## L12 triiron aluminide
revTPSS results
volumetric mass density: 6.89 g/cm3
density of states at the Fermi energy: 0.39 per eV per atom
lab value: Fe3Al (DO3, Fm-3m): density = 6720 kg/m³, or 6.72 g/cm³ (nominal Fe3Al, alloy listed with about 2.5 wt% Cr and 1 wt% Nb)

## Nb6Mn6Ge4BAs (P-62m)
r²SCAN results
V/N: 15 Å³/atom